Calculated properties

With PBE+D3(BJ), we obtain for Mo1 Se1 Te1 (space group P3m1) ((0001) biaxial strain, ε = +0.75%) a theoretical smallest direct gap of 0.640 eV.

With PBEsol, we obtain for C1 O1 Pb1 V1 (space group P3m1) (under +2.25% shear between [1-100] and [0001]) a mean distance to the nearest neighbour of 1.934 Å, a shortest distance from O to its first shell of neighbours of 1.643 Å and a longest distance from O to its first shell of neighbours of 1.643 Å.